We ran r²SCAN on Ti6Rh2Al intermetallic (space group C2/m) and found that its number of electrons in occupied 3d states per Ti atom is 2.9, its mean energy of the filled titanium 3d states measured from the Fermi level is -1.42 eV, its number of electrons in occupied 4d states per Rh atom is 8.3, its mean energy of the filled rhodium 4d states measured from the Fermi level is -3.28 eV, its number of electrons in occupied 3p states per Al atom is 2.5 and its mean energy of the filled aluminum 3p states measured from the Fermi level is -2.96 eV.